Calculated properties

Formula & System & Theory & Remark & Estimated outward kinetic energy of the ejected HfF3 after a recoil of 13.1 eV [eV] \\
\hline
rearranged form of fluorinated monoclinic HfO2(-111), with F, then modified (O replaced by 2 F: 0.8 per nm²) & recoil ejection of HfF3 from the surface, kick along the outward normal to the group HfF3 as a whole, which has 3 Hf-F bonds to the surface and whose Hf lies 1.07 Å below the highest atom, 1.31 nm² cell at 0 K & r²SCAN molecular dynamics & not checked against measurements & 3.75 \\